| Formula | System | Theory | Remark | Result |
|---|---|---|---|---|
| bare TiN(100) | reaction Ru(EtCp)(dmpd) → Ru(dmpd)* + EtCp* (Ru(EtCp)(dmpd) = (2,4-dimethylpentadienyl)(ethylcyclopentadienyl)ruthenium) at a full inhibitor layer of butanal (bound by butanal → C4H7O* + ½ H2; 5.6 per nm²), less one molecule per cell,, 1.78 nm² cell, gas at 10 Pa | transition-state theory on r²SCAN+rVV10 | not checked against measurements; a structure isn't fully relaxed; a surface atom is drawn up, over an unknown barrier; from a constrained structure, not a true saddle; its electronic state is in doubt; with estimated vibrations | lg(A/s⁻¹) for the forward reaction of the adsorbed reactant, T = 250 °C 13.9; log10(k/s⁻¹) from the adsorbed state at 250 °C -51.3 |
| amorphous Si3N4, surface groups: 4.3 NH2/nm² + 4.3 NH/nm² | reaction N-H* + MoO2Cl2 → N-MoO2Cl* + HCl at a full inhibitor layer of 1,2-ethanedithiol (bound by ethanedithiol + NH2* → C2H5S2* + NH3; 3.4 per nm²), less one molecule per cell,, in-plane cell area 1.16 nm², pressure of the gas 10 Pa | transition-state theory on r²SCAN+rVV10 | not checked against measurements; an unconfirmed saddle; its edge-sharing tetrahedra may be unusually reactive; one patch of a glass that a learned potential made; the reference layer relaxed to a lower form; the slab has a lower form; with estimated vibrations | lg(A/s⁻¹) for the forward reaction of the adsorbed reactant, T = 400 °C 13.2; log10(k/s⁻¹) from the adsorbed state at 400 °C 5.8 |
| a-Al2O3 slab with 7.2 surface OH per nm² | reaction Si(nBu)(OH)3 → C4H11O3Si* + H* (by O-H scission; Si(nBu)(OH)3 = butyltrihydroxysilane), in-plane cell area 1.11 nm², pressure of the gas 10 Pa | transition-state theory on r²SCAN+rVV10 | this method missed its lab check on sticking probabilities; crowded by its periodic images; one patch of a glass that a learned potential made; the slab has a lower form | lg(A/s⁻¹) for the forward reaction of the adsorbed reactant, T = 250 °C 13.8; log10(k/s⁻¹) from the adsorbed state at 250 °C 8.8 |
| Cu(111) (clean surface) | reaction [C2H5O]* + HfCl4 → Cl* + [C2H5O]HfCl3 at a full inhibitor layer of ethanol (bound by EtOH → C2H5O* + ½ H2; 4.7 per nm²), in-plane cell area 1.48 nm², pressure of the gas 10 Pa | transition-state theory on r²SCAN+rVV10 | not checked against measurements; a lower path may exist; from a constrained structure, not a true saddle; the top may be a constrained point on the way into the layer; with estimated vibrations | lg(A/s⁻¹) for the forward reaction of the adsorbed reactant, T = 250 °C 13.6; log10(k/s⁻¹) from the adsorbed state at 250 °C 10.2 |
| W(110) (clean surface) | reaction HfCp(NMe2)3 → Hf(C5H5)(NMe2)2* + NMe2* (HfCp(NMe2)3 = (cyclopentadienyl)tris(dimethylamido)hafnium) at a full inhibitor layer of 1-hexyne (bound by BuCCH → C6H9* + ½ H2; 5.4 per nm²), less one molecule per cell,, in-plane cell area 1.48 nm², pressure of the gas 10 Pa | transition-state theory on r²SCAN+rVV10 | not checked against measurements; from a constrained structure, not a true saddle; with estimated vibrations | lg(A/s⁻¹) for the forward reaction of the adsorbed reactant, T = 250 °C 8.2; log10(k/s⁻¹) from the adsorbed state at 250 °C -48.3 |
| amorphous SiO2 with 4.1 OH per nm² | reaction [C5H9O2]* + HfCl4 → Cl* + [C5H9O2]HfCl3 at a full inhibitor layer of pivalic acid (bound by tBuCOOH + OH* → C5H9O2* + H2O; 2.8 per nm²), less one molecule per cell,, 1.45 nm² cell, gas at 10 Pa | transition-state theory on r²SCAN+rVV10 | not checked against measurements; one patch of a glass that a learned potential made; the slab has a lower form; with estimated vibrations | lg(A/s⁻¹) for the forward reaction of the adsorbed reactant, T = 250 °C 13.1; log10(k/s⁻¹) from the adsorbed state at 250 °C -1.7 |
| a-HfO2 slab with 6.7 surface OH per nm² | reaction O-H* + Hf(OtBu)4 → O-Hf(OtBu)3* + tBuOH (Hf(OtBu)4 = tetrakis(tert-butoxo)hafnium) at a full inhibitor layer of trimethoxy(propyl)silane (bound by Si(nPr)(OMe)3 + H* → SiC5H13O2* + CH4O; 2.5 per nm²), in-plane cell area 1.19 nm², pressure of the gas 10 Pa | transition-state theory on r²SCAN+rVV10 | not checked against measurements; crowded by its periodic images; from a constrained structure, not a true saddle; one patch of a glass that a learned potential made; with estimated vibrations | lg(A/s⁻¹) for the forward reaction of the adsorbed reactant, T = 250 °C 8.8; log10(k/s⁻¹) from the adsorbed state at 250 °C -31.6 |
| Mo(110) (clean surface) | reaction [C4H9S]* + Mo(NMe2)4 → NMe2* + [C4H9S]Mo(NMe2)3 (Mo(NMe2)4 = tetrakis(dimethylamido)molybdenum) at a full inhibitor layer of butanethiol (bound by BuSH → C4H9S* + ½ H2; 5.9 per nm²), in-plane cell area 1.54 nm², pressure of the gas 10 Pa | transition-state theory on r²SCAN+rVV10 | not checked against measurements; an inhibitor lifts off the surface, over an unknown barrier; from a constrained structure, not a true saddle; with estimated vibrations | lg(A/s⁻¹) for the forward reaction of the adsorbed reactant, T = 250 °C 9.4; log10(k/s⁻¹) from the adsorbed state at 250 °C -57.3 |
| bare Ru(0001) | reaction [C4H9S]* + Hf(OiPr)4 → OiPr* + [C4H9S]Hf(OiPr)3 (Hf(OiPr)4 = tetraisopropoxohafnium) at a full inhibitor layer of butanethiol (bound by BuSH → C4H9S* + ½ H2; 5.7 per nm²), 1.57 nm² cell, gas at 10 Pa | transition-state theory on r²SCAN+rVV10 | not checked against measurements; a structure isn't fully relaxed; a surface atom is drawn up, over an unknown barrier; an inhibitor lifts off the surface, over an unknown barrier; from a constrained structure, not a true saddle; with estimated vibrations | lg(A/s⁻¹) for the forward reaction of the adsorbed reactant, T = 250 °C 11.4; log10(k/s⁻¹) from the adsorbed state at 250 °C -54.4 |
| H-passivated Si(100)-2×1 with each dimer atom bonded to one H | reaction RuCpEt(CO)2 → Ru(C5H5)Et(CO)* + CO (RuCpEt(CO)2 = dicarbonyl(cyclopentadienyl)(ethyl)ruthenium), in-plane cell area 1.18 nm², pressure of the gas 10 Pa | transition-state theory on r²SCAN+rVV10 | this method missed its lab check on sticking probabilities; a lower path may exist; with estimated vibrations | lg(A/s⁻¹) for the forward reaction of the adsorbed reactant, T = 250 °C 13.3; log10(k/s⁻¹) from the adsorbed state at 250 °C -8.9 |
| a-WO3 surface (4.1 OH nm⁻²) representing the native oxide of tungsten | reaction SiMe2(NMe2)2 → SiMe2(NMe2)* + NMe2* (SiMe2(NMe2)2 = bis(dimethylamino)dimethylsilane), in-plane cell area 1.46 nm², pressure of the gas 10 Pa | transition-state theory on r²SCAN+rVV10 | this method missed its lab check on sticking probabilities; one patch of a glass that a learned potential made; with estimated vibrations | lg(A/s⁻¹) for the forward reaction of the adsorbed reactant, T = 250 °C 13.5; log10(k/s⁻¹) from the adsorbed state at 250 °C 7.0 |
| a-TiO2 slab with 4.1 surface OH per nm² | reaction C4H12NSi* + H2O → C4H13NOSi + H* at a full inhibitor layer of bis(dimethylamino)dimethylsilane (bound by SiMe2(NMe2)2 + H* → SiC4H12N* + C2H7N; 2.0 per nm²), in-plane cell area 1.46 nm², pressure of the gas 10 Pa | transition-state theory on r²SCAN+rVV10 | this method missed its lab check on layers' densities and losses; one patch of a glass that a learned potential made; with estimated vibrations | lg(A/s⁻¹) for the forward reaction of the adsorbed reactant, T = 250 °C 11.6; log10(k/s⁻¹) from the adsorbed state at 250 °C 1.0 |
| amorphous Si2N2O with 1.7 NH2, 3.4 OH and 3.4 NH per nm² | reaction N-H* + SiH4 → N-SiH3* + H2, 1.18 nm² cell, gas at 10 Pa | transition-state theory on r²SCAN+rVV10 | this method missed its lab check on sticking probabilities; its edge-sharing tetrahedra may be unusually reactive; one patch of a glass that a learned potential made; the slab has a lower form; with estimated vibrations | lg(A/s⁻¹) for the forward reaction of the adsorbed reactant, T = 250 °C 10.7; log10(k/s⁻¹) from the adsorbed state at 250 °C -3.1 |